| compound | space group | system | theory | remark | result |
|---|---|---|---|---|---|
| GeSSe | Pmm2 | sheet, 2 layers | MS1 | - | computed E_g (direct) 0.611 eV |
| ScFeSi | I4/mmm | (100) surface, 3.8 Å film | PBEsol+SOC | - | electron work function 3.6 eV |
| Zr3S2Te4 | P3m1 | Nb substituting for Zr (site 2 of 3), 1 in 12 | HSE06+D3(BJ) | doubtful | energy of substitution 1.7 eV |
| In3Ga4PAs6 | R3m, No. 160 | neutral As-site vacancy (site 6 of 6), periodic cell with 42 atoms | LDA | doubtful: the moment doesn't fit the electron count, so bands are partly filled on this k-mesh | computed gap between the highest occupied and lowest unoccupied levels 0.000 eV |
| Ru-Rh-Pt compound RuRh2Pt | I-4m2, No. 119 | (1 0 0) facet, 3.8 Å slab | TM | doubtful: it includes the strain energy of another functional's geometry | specific surface energy 3.0 J/m² |
| Ba-Sr-Ca compound Ba2Sr2Ca3 | R-3m, No. 166 | - | PBEsol | - | DOS within ~0.4 eV of E_F 1.406 states/eV per atom |
| cobalt aluminum silicide Co2AlSi | P4/mmm, No. 123 | (1 1 0) facet, 11.4 Å slab | PBEsol | - | mean nearest-neighbor separation 2.345 Å; extent of the slab's atomic coordinates along the surface normal 9.877 Å; min. internuclear distance 2.243 Å |
| Ba2CaB2S6 | C2/m, No. 12 | - | HSE06 | - | lattice parameter along the a axis 11.52 Å; unit-cell edge length b 6.550 Å; unit-cell edge length c 8.068 Å; density ρ 3.295 g/cc; mean nearest-neighbor separation 2.163 Å; ∠(a, c) of the conventional cell 118.9 degrees |
| HgAlSCl | P3m1, No. 156 | (11-20) facet, 9.1 Å slab | PBEsol | - | computed band-gap energy 1.4 eV |
| Ruddlesden-Popper barium orthostannate | - | substitutional Cd on the Sn site, 1 in every 5 substituted | HSE06 | - | computed largest energy gap near the Fermi level 2.991 eV; computed gap between the highest occupied and lowest unoccupied levels 0.442 eV; M_tot per cell 2 μ_B; maximum local spin moment 0.337 μ_B |
| SrRu2O6 | P-31m | (11-20) surface, 10.5 Å film | HSE06 | doubtful: the k-points may have missed a band edge, or a crossing of bands | ionization potential 5.5 eV |
| Ga6N5P | R3, No. 146 | neutral N-site vacancy (site 3 of 3), periodic cell with 24 atoms | mTASK | - | M_tot per cell 1 μ_B; maximum local spin moment 0.286 μ_B |
| Mg-Rh compound Mg2Rh | P-62m, No. 189 | (10-10) facet, 6.5 Å slab | r²SCAN | - | specific surface energy 1.3 J/m² |
| lanthanum palladium gold germanide La2PdAu3Ge4 | P-4m2, No. 115 | substitutional In on the Ge site (site 2 of 3), 1 in every 16 substituted | r²SCAN | - | DOS within ~0.4 eV of E_F 0.414 states/eV per atom |
| Co-Pd-Ni compound Co2PdNi | P-6m2, No. 187 | - | r²SCAN | - | volume 12 Å³ per atom |
| Sr-Hg-Pb compound Sr4HgPb2 | R-3m, No. 166 | substitutional Sc on the Sr site (7-fold site), 1 in every 16 substituted | MACE-MPA-0 (machine-learned potential) | - | energy of substitution 1.2 eV |
| magnesium scandium niobium oxide Mg2ScNbO6 | R3, No. 146 | substitutional P on the O site (site 1 of 2), 1 in every 24 substituted | PBEsol | - | M_tot per cell 1 μ_B; maximum local spin moment 0.395 μ_B |
| hafnium palladium nickel silicide Hf2PdNiSi4 | Pm, No. 6 | neutral Ni-on-Pd antisite defect, 32-atom cell, μ_i = μ_i(pure element) | r²SCAN+rVV10 | - | energy of formation 0.2 eV |
| Pd2P | Fm-3m | (111) surface, 9.8 Å film | vdW-DF3-opt2 | doubtful: it includes the strain energy of another functional's geometry | specific surface energy 1.0 J/m² |
| Ba-Pt compound Ba2Pt3 | Cmce, No. 64 | - | PBEsol | - | Debye temperature derived from elastic moduli 174.9 K |
| rhodium nickel silicide RhNiSi2 | P4mm, No. 99 | substitutional Sb on the Si site (next to 4 Ni, 2 Rh and 4 Si), 1 in every 16 substituted | HSE06 | - | energy of substitution 1.2 eV |
| Hf2NbWC4 | P-1 | - | PBEsol | - | DOS within ~0.4 eV of E_F 0.311 states/eV per atom |
| ordered Mg0.25Zn0.75O | P21/m, No. 11 | (0 1 0) facet, 4.5 Å slab | HSE06 | doubtful: it includes the strain energy of another functional's geometry | specific surface energy 1.9 J/m² |
| ordered In0.75Al0.25As | P3m1, No. 156 | (11-20) facet, 4.2 Å slab | r²SCAN+rVV10 | - | computed band-gap energy 2.1 eV |
| V-Cr compound V3Cr5 | Cmmm, No. 65 | neutral Cr-site vacancy (site 3 of 3), periodic cell with 32 atoms | HSE06 | - | DOS within ~0.4 eV of E_F 0.647 states/eV per atom |
| titanium molybdenum carbide TiMoC | R3m, No. 160 | - | PBEsol+DMFT | - | largest persistent d-electron local moment in the paramagnet 0.114 μ_B; largest instantaneous d-shell moment m_inst 1.752 μ_B; quasiparticle mass enhancement factor m*/m_b 1.120 |
| W-Mo-Ru-Co compound WMoRuCo5 | Amm2, No. 38 | - | vdW-DF2 | - | computed band-gap energy 0.0 eV |
| zirconium rhodium platinum silicide Zr2RhPt3Si4 | P-4m2, No. 115 | neutral Rh-site vacancy, 40-atom cell, μ_i = μ_i(pure element) | HSE06 | doubtful: it includes the strain energy of another functional's geometry | energy of formation 3.1 eV |
| BaAgSbSe3 | P21/m, No. 11 | - | HSE06 | - | volume 28 Å³ per atom |
| Ir-Pt-Pd compound IrPt4Pd3 | I4/mmm, No. 139 | (1 0 0) facet, 3.9 Å slab | r²SCAN | doubtful: the cells may differ in a second way, such as a distortion that only some of them made, so their differences needn't come from the stated change | specific surface energy 2.0 J/m² |
| WMo2AlN4 | P3m1 | (11-20) surface, 7.4 Å film | rev-vdW-DF2 | doubtful: it includes the strain energy of another functional's geometry | specific surface energy 1.6 J/m² |
| KCaSbI6 | P312, No. 149 | (11-20) facet, 15.7 Å slab | HSEsol | - | EA 3.8 eV |